| Formula | Symmetry | Case | Method | Formation enthalpy [eV/atom] | experiment |
|---|---|---|---|---|---|
| Mo₃Li₄O₈ | No. 5 | - | r²SCAN+U | -2.08 | - |
| InZn₂AgTe₄ | No. 121 | - | r²SCAN+rVV10 | -0.42 | - |
| double perovskite MoZnSr₂O₆ | No. 87 | - | DFT (r2SCAN) | -2.60 | - |
| Heusler Au2ZrIn | Fm-3m | no spin | DFT (r2SCAN) | -0.52 | - |
| MgN₂H₆Cl₂ | No. 74 | - | r²SCAN+rVV10 | -0.97 | MgN2H6Cl2 (Cmmm): formation enthalpy = -0.8436 eV/atom (single crystal) |
| Zr5Ir3H | P63/mcm | - | DFT (r2SCAN) | -0.80 | - |
| MnBe2 | P63/mmc | - | DFT (r2SCAN) | -0.24 | - |
| Cs5AgO2Te | P4/mmm | - | DFT (r2SCAN) | -1.12 | - |
| cubic ZrMgF₆ | - | - | DFT (r2SCAN) | -3.97 | - |
| MnC₆O₂N₆H₈ | No. 12 | - | r²SCAN+rVV10 | -0.18 | - |
| V₂TiO₄ | No. 227 | - | PBE0 | -2.88 | - |
| Co₂₀Mn₃B₆ | No. 225 | - | DFT (r2SCAN) | -0.13 | - |
| Bi₄NbTi₄ | No. 87 | - | DFT-PBEsol | -0.23 | - |
| Au₂Ca₃Ge₃ | No. 63 | - | DFT (r2SCAN) | -0.76 | - |
| VBO₄ | No. 82 | - | r²SCAN+rVV10 | -2.50 | - |
| Sn₅Ni₃Sr₂ | No. 72 | - | DFT (r2SCAN) | -0.42 | - |